HSE06-D3//r2SCAN+rVV10 predicts that O3 on α-quartz SiO2(10-10) with 7.6 vicinal OH nm⁻² (0.76 intact molecules per nm²) (remark: the same calculation in r2SCAN+rVV10 missed its lab check) has an E_ads (negative for stable adsorption) of -0.16 eV.